compound	space group	case	method	remark	result
rhombohedral MgCd6Se3Te4	R3m, No. 160	indium dopant on a cadmium site (site 5 of 6), substitution level 1/18	WC	doubtful: the moment doesn't fit the electron count, so bands are partly filled on this k-mesh	total magnetic moment per cell 0.556 μ_B; largest local magnetic moment (spin contribution) 0.146 μ_B
trigonal WMoSe3Te	P-3m1, No. 164	antimony dopant on a tellurium site, substitution level 1/8	r2SCAN+D3(BJ)	-	a-axis lattice constant 3.355 Å; lattice parameter c 26.60 Å; ⟨dNN⟩ (dopant site, 3-fold coordination) 2.758 Å; relative change in volume per atom -0.308 %
Ge2Si2C	Imm2	-	PBEsol	-	ΔHf 0.38 eV/atom
rhombohedral K4BeP2(11-20) slab	R-3m, No. 166	film thickness 11.0 Å	WC	-	theoretical energy band gap 0.36 eV